Calculated properties

Compound	Space group	System	Method	Result
Pt2Si3	P63/mmc	+2% biaxial strain parallel to (10-10)	LAK	density of states within about 0.2 eV of the Fermi energy 0.258 states/eV per atom
RhIn3	Cmcm	at 4 GPa	r2SCAN	density of states within about 0.2 eV of the Fermi energy 0.312 states/eV per atom; H − H(P42/mnm) 0.32 meV per atom